Calculated properties

mBJ run on CaV2O6 (calcium metavanadate) (space group C2/m) finished: calculated band gap = 3.67 eV
PBEsol+DMFT run on LaNiSnSi (space group Cmcm), sheared by +5.4% between the [100] and [010] axes finished: calculated band gap = 0.00 eV